Sc4IrNiCu2 (space group R-3m), Co substituting for Ni, 1 in 4 / DFT (r2SCAN) / cell parameter a 4.532 Å / unit-cell edge length c 22.20 Å / avg. dopant–NN distance (8 neighbors) 2.749 Å / volume change per atom -0.299 %
Cs2Sr2AsBi (space group P4mm), tin substitutional on bismuth (SnBi), substitution level 1/4 / DFT (r2SCAN) / cell parameter a 5.602 Å / unit-cell edge length c 8.795 Å / avg. dopant–NN distance (5 neighbors) 3.471 Å / volume change per atom 0.148 %
Cu2Sr2SSeF2 (space group P4mm), zinc substitutional on copper (ZnCu), substitution level 1/8 / DFT (r2SCAN) / cell parameter a 4.018 Å / unit-cell edge length c 8.827 Å / avg. dopant–NN distance (8 neighbors) 2.718 Å / volume change per atom 2.013 %
NbHfO4 (space group P-421m) / DFT (r2SCAN) / cell parameter a 4.822 Å / unit-cell edge length c 6.314 Å
MgCaSb2, (100) film, ~9 Å thick ({100} of the parent tetragonal lattice) / DFT (PBEsol) / cell parameter a 4.371 Å / unit cell dimension b 11.15 Å / average nearest-neighbor distance ⟨dNN⟩ 2.904 Å / distance between the outermost atomic planes 6.685 Å
Ni2HfSi2 (space group I4/mmm), lithium substitutional on silicon (LiSi), 25% Li-doped / DFT (r2SCAN) / cell parameter a 3.715 Å / unit-cell edge length c 9.602 Å / avg. dopant–NN distance (5 neighbors) 2.249 Å / volume change per atom -0.701 %
wurtzite gallium phosphide (space group P63mc), aluminum substitutional on gallium (AlGa), substitution level 1/24 / DFT (r2SCAN) / cell parameter a 3.843 Å / unit-cell edge length c 6.338 Å / avg. dopant–NN distance (4 neighbors) 2.364 Å / volume change per atom 0.076 %
Al6Zn3La2 (space group P-62m) / DFT (r2SCAN) / cell parameter a 7.776 Å / unit-cell edge length c 4.241 Å / mass density 4.755 g/cm3 / average nearest-neighbor distance ⟨dNN⟩ 2.663 Å / minimum atomic pair distance r_min 2.519 Å